Relaxed structures from a DFT study of N on Ge's site at the 90° Shockley partial in Ge (Fd-3m)

They can include metastable forms and reference structures, such as a clean host or a free molecule. Learned potentials proposed many of the starting structures, and made any amorphous part.

The defect in the dipole's cell (Ge575N, charge +1), relaxed in r2SCAN:
576
Lattice="19.6782 -19.7375 0.0104 21.9969 19.7375 -0.0297 0 0 16.0607" pbc="T T T"
Ge 20.497 -16.861 0.02
Ge 22.782 -16.023 0.017
Ge 15.719 -13.596 0.018
Ge 22.691 -13.561 0.013
Ge 18.039 -12.757 0.017
Ge 24.973 -12.695 0.008
Ge 11.009 -10.31 0.021
Ge 18.016 -10.284 0.013
Ge 24.951 -10.251 0.006
Ge 20.339 -9.459 0.01
Ge 20.378 -6.991 0.012
Ge 27.265 -6.999 -0.003
Ge 15.732 -6.167 0.006
Ge 22.704 -6.167 0.008
Ge 29.571 -6.217 0.01
Ge 8.618 -6.149 0.012
Ge 8.53 -3.671 0.001
Ge 15.836 -3.695 0.007
Ge 22.824 -3.702 0.015
Ge 3.824 -2.88 0.025
Ge 18.209 -2.884 0.008
Ge 25.16 -2.879 0.017
Ge 18.52 -0.428 0.014
Ge 1.12 0.406 0.038
Ge 20.853 0.41 -0.003
Ge 35.505 2.744 0.037
Ge 7.672 2.921 -0.002
Ge 21.155 2.865 0.006
Ge 14.357 3.018 0.017
Ge 23.501 3.694 0.008
Ge 37.803 3.667 0.005
Ge 16.659 3.765 0.005
Ge 30.65 6.074 0.024
Ge 16.721 6.204 0.002
Ge 23.615 6.159 0.003
Ge 32.996 6.919 -0.002
Ge 19.031 6.996 -0.004
Ge 25.956 6.968 0.009
Ge 19.054 9.446 -0.008
Ge 25.989 9.44 0
Ge 14.477 10.221 -0.015
Ge 21.357 10.272 -0.011
Ge 28.322 10.255 0.014
Ge 21.321 12.733 -0.017
Ge 28.295 12.735 -0.002
Ge 23.625 13.558 -0.012
Ge 23.513 16.022 -0.01
Ge 18.886 16.812 -0.016
Ge 29.739 -3.797 0.133
Ge 3.488 -0.413 0.088
Ge 7.949 0.449 0.075
Ge 30.618 3.569 0.064
Ge 32.165 -3.223 0.34
Ge 13.924 0.64 0.278
Ge 32.456 -0.787 0.84
Ge 11.603 0.649 1.308
N 33.306 -4.185 1.534
Ge 34.74 -0.799 1.787
Ge 11.041 3.003 1.843
Ge 12.201 -6.09 1.947
Ge 33.081 -6.029 1.897
Ge 12.236 -3.584 1.879
Ge 34.958 -3.276 1.902
Ge 24.336 0.4 1.949
Ge 8.74 7.111 1.938
Ge 17.036 -16.872 2.028
Ge 19.331 -16.027 2.028
Ge 19.226 -13.566 2.022
Ge 26.143 -13.499 2
Ge 14.497 -12.811 2.023
Ge 21.531 -12.737 2.017
Ge 14.5 -10.311 2.014
Ge 21.503 -10.275 2.014
Ge 28.427 -10.188 1.979
Ge 16.837 -9.474 2.022
Ge 9.842 -9.446 2.03
Ge 23.808 -9.439 2.013
Ge 30.752 -9.393 1.996
Ge 16.877 -6.991 2.025
Ge 23.845 -6.984 2.016
Ge 9.848 -6.935 2.015
Ge 30.772 -6.939 1.997
Ge 19.221 -6.176 2.02
Ge 26.155 -6.162 2.007
Ge 5.031 -3.691 2.037
Ge 19.336 -3.705 2.026
Ge 26.274 -3.709 2.021
Ge 21.686 -2.881 2.017
Ge 7.356 -2.83 2.046
Ge 14.681 -2.821 1.992
Ge 28.823 -0.466 1.996
Ge 21.968 -0.422 1.997
Ge 17.49 0.419 2.044
Ge 39.352 0.399 1.997
Ge 4.27 2.897 2.017
Ge 17.718 2.879 2.017
Ge 24.661 2.855 2.005
Ge 34.152 3.51 2.009
Ge 27.055 3.64 2.008
Ge 20.041 3.696 2.014
Ge 6.518 3.786 1.982
Ge 13.272 3.898 1.998
Ge 34.155 6.034 2.001
Ge 27.132 6.122 2.006
Ge 20.151 6.156 2.007
Ge 13.3 6.305 2.008
Ge 29.494 6.912 2.048
Ge 15.608 7.042 2.012
Ge 22.47 6.986 2.008
Ge 29.512 9.418 2.019
Ge 15.609 9.473 2.012
Ge 22.507 9.451 2.002
Ge 17.909 10.272 1.997
Ge 24.828 10.273 2.004
Ge 17.865 12.715 1.986
Ge 24.801 12.743 2
Ge 20.153 13.542 1.99
Ge 27.121 13.575 2.005
Ge 20.032 15.994 1.989
Ge 22.315 16.84 1.997
Ge 22.005 19.305 2.009
Ge 28.595 -2.928 2.096
Ge 15.177 -0.388 2.089
Ge 4.671 0.439 2.091
Ge 31.707 2.722 2.125
Ge 7.083 -0.356 2.2
Ge 31.1 0.322 2.546
Ge 11.74 -0.359 3.61
Ge 35.73 0.286 3.844
Ge 11.133 -2.769 3.914
Ge 38.146 -0.455 3.942
Ge 9.889 3.864 3.863
Ge 9.877 6.291 3.921
Ge 18.773 16.819 3.939
Ge 20.509 -16.852 4.034
Ge 22.792 -16.008 4.034
Ge 15.715 -13.605 4.025
Ge 22.694 -13.551 4.023
Ge 18.036 -12.765 4.026
Ge 24.986 -12.713 4.016
Ge 11.008 -10.315 4.033
Ge 18.017 -10.293 4.024
Ge 24.962 -10.262 4.012
Ge 20.339 -9.468 4.02
Ge 13.335 -9.439 4.013
Ge 27.26 -9.427 3.992
Ge 20.38 -7.001 4.022
Ge 27.291 -6.991 4.003
Ge 13.354 -6.933 3.989
Ge 22.7 -6.171 4.019
Ge 29.596 -6.193 4.003
Ge 8.688 -6.063 4.034
Ge 15.716 -6.138 4.03
Ge 36.176 -3.825 3.998
Ge 15.794 -3.655 4.039
Ge 22.818 -3.71 4.022
Ge 8.672 -3.539 4.026
Ge 3.796 -2.889 4.033
Ge 18.188 -2.869 4.034
Ge 25.141 -2.891 4.02
Ge 32.012 -2.786 3.969
Ge 3.472 -0.421 4.038
Ge 25.346 -0.431 3.995
Ge 1.144 0.419 4.016
Ge 20.873 0.407 4.041
Ge 27.655 0.367 3.963
Ge 35.464 2.778 3.976
Ge 14.293 2.908 3.982
Ge 21.168 2.865 4.019
Ge 7.623 3.024 4.016
Ge 16.605 3.711 4.018
Ge 23.516 3.69 4.011
Ge 37.787 3.657 3.991
Ge 16.699 6.168 4.015
Ge 23.628 6.161 4.011
Ge 32.996 6.912 4.018
Ge 19.012 6.976 4.01
Ge 25.972 6.974 4.009
Ge 12.165 7.091 4.007
Ge 19.042 9.43 4.002
Ge 12.156 9.514 4.01
Ge 26.008 9.455 4.007
Ge 21.346 10.261 4.008
Ge 28.347 10.288 4.017
Ge 14.436 10.351 3.978
Ge 21.308 12.722 3.999
Ge 14.409 12.811 3.983
Ge 28.343 12.787 4.007
Ge 16.729 13.493 4.021
Ge 23.612 13.547 4.002
Ge 23.495 16.009 3.997
Ge 29.76 -3.778 4.064
Ge 18.502 -0.413 4.091
Ge 14.033 0.444 4.067
Ge 28.167 2.798 4.051
Ge 30.645 6.063 4.088
Ge 30.614 3.556 4.163
Ge 8.048 0.633 4.301
Ge 31.158 -0.665 4.885
Ge 10.359 0.642 5.343
Ge 28.861 -0.597 5.835
Ge 39.335 0.393 5.943
Ge 10.923 2.986 5.87
Ge 17.003 -16.878 6.033
Ge 19.309 -16.039 6.037
Ge 19.217 -13.574 6.036
Ge 26.124 -13.503 6.038
Ge 14.551 -12.749 6.032
Ge 21.524 -12.747 6.032
Ge 14.528 -10.27 6.018
Ge 21.496 -10.284 6.03
Ge 28.392 -10.243 5.997
Ge 9.842 -9.453 6.042
Ge 16.859 -9.454 6.029
Ge 23.802 -9.455 6.019
Ge 30.689 -9.436 6.027
Ge 16.894 -6.983 6.027
Ge 23.834 -7.004 6.023
Ge 30.691 -7.013 6.024
Ge 9.849 -6.946 6.037
Ge 19.235 -6.173 6.028
Ge 26.141 -6.194 6.01
Ge 32.968 -6.178 6.048
Ge 12.196 -6.098 6.013
Ge 26.22 -3.758 6.029
Ge 5.015 -3.712 6.027
Ge 19.351 -3.709 6.03
Ge 12.225 -3.594 5.988
Ge 28.522 -2.998 6.013
Ge 35.106 -2.953 6.037
Ge 21.698 -2.881 6.029
Ge 7.32 -2.824 6.021
Ge 34.858 -0.477 5.978
Ge 21.987 -0.425 6.043
Ge 24.318 0.413 6.028
Ge 4.268 2.902 6.031
Ge 17.705 2.871 6.027
Ge 24.639 2.869 6.031
Ge 20.038 3.687 6.022
Ge 27.011 3.677 6.032
Ge 34.315 3.655 6.03
Ge 6.521 3.796 6.044
Ge 13.233 3.751 5.995
Ge 27.116 6.148 6.029
Ge 34.233 6.131 6.018
Ge 13.267 6.2 5.999
Ge 20.149 6.153 6.018
Ge 15.563 7.03 6.001
Ge 22.474 6.974 6.018
Ge 8.734 7.059 5.955
Ge 22.507 9.441 6.013
Ge 29.503 9.443 6.034
Ge 15.573 9.488 5.99
Ge 17.897 10.237 6.009
Ge 24.829 10.259 6.015
Ge 17.875 12.676 6.012
Ge 24.795 12.73 6.007
Ge 20.147 13.55 6
Ge 27.114 13.556 6.012
Ge 19.985 16.009 5.961
Ge 22.289 16.839 5.983
Ge 22.022 19.314 5.982
Ge 32.841 -3.755 6.076
Ge 14.638 -2.821 6.072
Ge 6.802 -0.383 6.131
Ge 4.498 0.431 6.072
Ge 17.319 0.424 6.1
Ge 29.469 6.954 6.06
Ge 14.895 -0.351 6.206
Ge 31.99 2.811 6.171
Ge 32.596 0.416 6.494
Ge 10.227 -0.391 7.621
Ge 10.855 -2.805 7.919
Ge 27.9 0.357 7.911
Ge 36.025 0.365 7.937
Ge 9.889 3.845 7.912
Ge 20.494 -16.86 8.046
Ge 22.779 -16.022 8.046
Ge 15.73 -13.576 8.046
Ge 22.69 -13.559 8.041
Ge 18.048 -12.746 8.046
Ge 24.972 -12.693 8.037
Ge 18.021 -10.275 8.042
Ge 24.951 -10.246 8.033
Ge 13.346 -9.464 8.029
Ge 20.344 -9.455 8.038
Ge 27.253 -9.425 8.006
Ge 13.38 -6.974 8.005
Ge 20.383 -6.988 8.04
Ge 27.281 -6.982 8.023
Ge 8.619 -6.151 8.042
Ge 15.734 -6.166 8.036
Ge 22.709 -6.165 8.033
Ge 29.587 -6.173 8.035
Ge 36.308 -3.803 7.992
Ge 8.53 -3.672 8.03
Ge 15.841 -3.694 8.04
Ge 22.822 -3.699 8.043
Ge 3.813 -2.883 8.041
Ge 18.216 -2.886 8.04
Ge 25.154 -2.88 8.035
Ge 18.523 -0.43 8.044
Ge 25.498 -0.428 7.993
Ge 38.329 -0.445 7.99
Ge 20.856 0.407 8.028
Ge 28.199 2.818 8.014
Ge 35.514 2.804 8.042
Ge 7.672 2.92 8.027
Ge 21.157 2.862 8.035
Ge 14.357 3.02 8.043
Ge 23.503 3.691 8.038
Ge 37.818 3.692 8.03
Ge 16.656 3.776 8.022
Ge 16.715 6.22 8.011
Ge 23.618 6.156 8.032
Ge 9.865 6.269 7.964
Ge 32.999 6.921 8.027
Ge 12.165 7.047 8.003
Ge 19.03 6.996 8.023
Ge 25.959 6.965 8.039
Ge 19.051 9.445 8.019
Ge 25.991 9.438 8.03
Ge 12.159 9.47 8.003
Ge 14.455 10.28 8.021
Ge 21.354 10.275 8.015
Ge 28.324 10.251 8.045
Ge 14.423 12.716 8.031
Ge 21.319 12.738 8.008
Ge 28.297 12.733 8.027
Ge 16.723 13.501 8.001
Ge 23.624 13.559 8.013
Ge 23.497 16.022 7.996
Ge 18.881 16.823 8.001
Ge 11.01 -10.309 8.052
Ge 29.613 -3.723 8.078
Ge 3.484 -0.415 8.113
Ge 1.117 0.406 8.063
Ge 7.949 0.449 8.105
Ge 30.613 3.587 8.095
Ge 30.646 6.085 8.058
Ge 31.924 -2.975 8.196
Ge 13.926 0.641 8.306
Ge 32.485 -0.638 8.751
Ge 11.604 0.649 9.336
Ge 34.794 -0.641 9.781
Ge 12.236 -3.584 9.909
Ge 11.041 3.002 9.871
Ge 26.122 -13.525 10.029
Ge 21.531 -12.738 10.047
Ge 14.502 -10.308 10.045
Ge 21.502 -10.275 10.044
Ge 28.379 -10.244 10.009
Ge 30.693 -9.487 10.023
Ge 23.806 -9.441 10.043
Ge 30.685 -7.067 10.026
Ge 23.841 -6.985 10.045
Ge 9.848 -6.937 10.047
Ge 26.152 -6.168 10.035
Ge 12.201 -6.091 9.978
Ge 35.223 -3.033 10.028
Ge 14.681 -2.821 10.022
Ge 28.807 -0.451 10.024
Ge 21.96 -0.422 10.038
Ge 24.323 0.399 9.995
Ge 39.352 0.406 10.026
Ge 4.258 2.885 10.046
Ge 17.716 2.883 10.036
Ge 24.658 2.855 10.04
Ge 34.166 3.516 10.044
Ge 27.05 3.644 10.045
Ge 20.042 3.693 10.041
Ge 6.506 3.767 10.012
Ge 13.272 3.898 10.025
Ge 34.158 6.038 10.033
Ge 27.13 6.126 10.043
Ge 20.152 6.152 10.032
Ge 13.299 6.304 10.033
Ge 15.609 7.036 10.028
Ge 22.471 6.985 10.034
Ge 8.716 7.069 9.967
Ge 15.611 9.466 10.022
Ge 22.507 9.452 10.027
Ge 17.911 10.268 10.024
Ge 24.828 10.274 10.031
Ge 17.872 12.713 10.016
Ge 24.803 12.745 10.024
Ge 20.159 13.546 10.018
Ge 27.123 13.575 10.031
Ge 20.051 16.001 10.004
Ge 22.33 16.839 10.015
Ge 22.005 19.304 10.036
Ge 17.034 -16.865 10.058
Ge 19.331 -16.026 10.058
Ge 19.227 -13.564 10.052
Ge 14.501 -12.807 10.054
Ge 16.84 -9.471 10.053
Ge 9.844 -9.45 10.063
Ge 16.879 -6.989 10.056
Ge 32.976 -6.276 10.094
Ge 19.225 -6.175 10.05
Ge 5.023 -3.691 10.058
Ge 19.344 -3.704 10.062
Ge 26.243 -3.712 10.056
Ge 21.699 -2.883 10.057
Ge 28.552 -2.914 10.103
Ge 7.35 -2.831 10.071
Ge 15.176 -0.386 10.119
Ge 4.662 0.43 10.12
Ge 17.489 0.421 10.07
Ge 29.494 6.911 10.087
Ge 29.512 9.417 10.055
Ge 32.954 -3.854 10.197
Ge 7.078 -0.358 10.228
Ge 31.705 2.76 10.168
Ge 31.103 0.355 10.477
Ge 11.739 -0.359 11.639
Ge 11.129 -2.769 11.942
Ge 35.741 0.329 11.895
Ge 9.886 3.852 11.893
Ge 24.975 -12.731 12.048
Ge 24.94 -10.282 12.047
Ge 27.234 -9.466 12.027
Ge 13.335 -9.443 12.045
Ge 27.242 -7.036 12.042
Ge 13.354 -6.935 12.021
Ge 29.554 -6.309 12.04
Ge 36.344 -3.792 12.045
Ge 38.16 -0.452 11.979
Ge 25.352 -0.431 12.035
Ge 1.138 0.414 12.049
Ge 27.665 0.367 12.003
Ge 35.474 2.801 12.028
Ge 14.291 2.908 12.011
Ge 7.619 3.016 12.045
Ge 16.606 3.704 12.042
Ge 23.513 3.692 12.043
Ge 37.797 3.668 12.028
Ge 16.703 6.158 12.033
Ge 23.625 6.163 12.041
Ge 9.871 6.277 11.951
Ge 19.015 6.967 12.035
Ge 25.969 6.978 12.043
Ge 12.161 7.069 12.039
Ge 19.049 9.42 12.023
Ge 12.155 9.488 12.04
Ge 26.006 9.459 12.038
Ge 14.472 10.233 12.043
Ge 21.35 10.26 12.034
Ge 28.345 10.291 12.049
Ge 21.321 12.722 12.022
Ge 28.342 12.789 12.037
Ge 16.73 13.502 12.032
Ge 23.621 13.547 12.029
Ge 23.5 16.008 12.026
Ge 18.905 16.833 12.015
Ge 20.503 -16.857 12.066
Ge 22.786 -16.017 12.065
Ge 15.719 -13.598 12.057
Ge 22.685 -13.561 12.056
Ge 18.04 -12.762 12.058
Ge 11.009 -10.322 12.067
Ge 18.019 -10.291 12.056
Ge 20.341 -9.466 12.053
Ge 20.38 -7 12.054
Ge 22.701 -6.17 12.051
Ge 8.686 -6.062 12.064
Ge 15.715 -6.139 12.061
Ge 29.58 -3.904 12.085
Ge 15.793 -3.655 12.069
Ge 22.832 -3.71 12.068
Ge 8.666 -3.539 12.054
Ge 3.8 -2.892 12.062
Ge 18.188 -2.868 12.065
Ge 25.164 -2.892 12.079
Ge 3.467 -0.426 12.071
Ge 18.495 -0.409 12.123
Ge 14.031 0.445 12.097
Ge 20.866 0.408 12.078
Ge 28.165 2.801 12.089
Ge 21.165 2.866 12.05
Ge 30.646 6.058 12.131
Ge 32.998 6.901 12.056
Ge 14.455 12.652 12.054
Ge 31.807 -3.008 12.225
Ge 30.612 3.545 12.219
Ge 8.044 0.626 12.332
Ge 31.237 -0.659 12.775
Ge 10.357 0.637 13.374
Ge 28.923 -0.65 13.816
Ge 10.92 2.981 13.903
Ge 28.388 -10.256 14.029
Ge 12.194 -6.098 14.043
Ge 12.221 -3.594 14.017
Ge 35.187 -2.967 14.032
Ge 34.873 -0.503 14.016
Ge 39.332 0.392 13.987
Ge 13.231 3.744 14.029
Ge 13.267 6.191 14.035
Ge 20.147 6.153 14.049
Ge 8.733 7.047 13.987
Ge 15.581 6.975 14.042
Ge 22.471 6.976 14.048
Ge 15.608 9.41 14.039
Ge 22.506 9.443 14.043
Ge 17.911 10.222 14.03
Ge 24.827 10.262 14.047
Ge 17.9 12.662 14.009
Ge 24.795 12.732 14.04
Ge 20.168 13.542 14.026
Ge 27.114 13.558 14.044
Ge 20.049 16.002 14.032
Ge 22.333 16.841 14.037
Ge 22.024 19.311 14.021
Ge 17.004 -16.88 14.071
Ge 19.31 -16.04 14.072
Ge 19.216 -13.576 14.069
Ge 26.121 -13.51 14.07
Ge 14.539 -12.769 14.066
Ge 21.523 -12.749 14.066
Ge 14.521 -10.284 14.051
Ge 21.493 -10.286 14.064
Ge 9.841 -9.453 14.073
Ge 16.854 -9.462 14.06
Ge 23.799 -9.458 14.055
Ge 30.692 -9.464 14.058
Ge 16.89 -6.988 14.058
Ge 23.825 -7.005 14.059
Ge 30.694 -7.045 14.067
Ge 9.847 -6.946 14.068
Ge 33.002 -6.284 14.066
Ge 19.232 -6.175 14.059
Ge 26.132 -6.201 14.051
Ge 26.255 -3.762 14.098
Ge 5.013 -3.711 14.062
Ge 19.348 -3.709 14.062
Ge 28.588 -3.039 14.124
Ge 21.697 -2.881 14.066
Ge 7.318 -2.825 14.054
Ge 14.634 -2.82 14.101
Ge 21.989 -0.425 14.076
Ge 4.496 0.427 14.103
Ge 17.314 0.426 14.131
Ge 24.323 0.415 14.063
Ge 4.266 2.898 14.062
Ge 17.703 2.873 14.059
Ge 24.637 2.871 14.063
Ge 34.3 3.606 14.085
Ge 20.036 3.688 14.053
Ge 27.009 3.679 14.069
Ge 6.519 3.79 14.075
Ge 34.219 6.096 14.061
Ge 27.114 6.151 14.061
Ge 29.468 6.955 14.095
Ge 29.501 9.445 14.065
Ge 32.966 -3.867 14.169
Ge 6.8 -0.385 14.163
Ge 14.89 -0.35 14.237
Ge 31.98 2.719 14.218
Ge 32.584 0.273 14.571
Ge 10.227 -0.392 15.653
Ge 27.96 0.338 15.922
Ge 9.889 3.845 15.945
Ge 27.253 -9.434 16.039
Ge 13.379 -6.975 16.035
Ge 36.322 -3.84 16.016
Ge 10.855 -2.806 15.95
Ge 38.323 -0.461 16.029
Ge 25.533 -0.431 16.008
Ge 35.994 0.278 16.023
Ge 28.207 2.807 16.038
Ge 9.866 6.269 15.998
Ge 12.164 7.045 16.04
Ge 12.166 9.468 16.042
Ge 14.475 12.639 16.034
Ge 16.752 13.47 15.993
Ge 13.344 -9.466 16.059
